Calculated properties

Task: estimate the DFT-r2SCAN result for Si$_{3}$N$_{4}$ (#159) (α-Si$_{3}$N$_{4}$-type, uniaxial-stress tension in the [0001] direction, remaining stresses relaxed).
Answer: Si-N bond length (most elongated bond of this type) under a tensile strain of 12.5% 1.833 Å, Si-N bond length (most elongated bond of this type) under a tensile strain of 15% 1.858 Å, Si-N bond length (most elongated bond of this type) under a tensile strain of 17.5% 1.887 Å, Si-N bond length (most elongated bond of this type) under a tensile strain of 20% 1.918 Å, Si-N bond length (most elongated bond of this type) under a tensile strain of 22.5% 1.956 Å and Si-N bond length (most elongated bond of this type) under a tensile strain of 25% 2.021 Å